Computed values

RhCuGa2 [I-4m2] by DFT (LDA) => density of states within about 0.2 eV of the Fermi level 0.238 states/eV per atom, mean Fermi velocity 7.989 10⁵ m/s
TiRuAu2 [P4/mmm, no. 123] by DFT (PBEsol) => density of states within about 0.2 eV of the Fermi level 0.418 states/eV per atom, mean Fermi velocity 2.295 10⁵ m/s, Drude plasma energy (mean over directions) 2.329 eV, Drude plasma energy (in the basal plane) 2.051 eV, Drude plasma energy (along c) 2.802 eV, resistivity times mean free path, ρλ (mean over directions) 43.05 10⁻¹⁶ Ω m²
Nb3CrC4 [Pm-3m, no. 221], +1% biaxial strain in the (001) plane by DFT (PBEsol) => density of states within about 0.2 eV of the Fermi level 0.359 states/eV per atom, spin polarisation near the Fermi level 2.57 %, largest spin moment on one atom 1.937 μB, energy relative to the unstrained cell 4.880 meV/atom, mean in-plane stress, positive in tension 7.245 GPa
Ta3WN4 [P-6m2] by rev-vdW-DF2 => density of states within about 0.2 eV of the Fermi level 0.305 states/eV per atom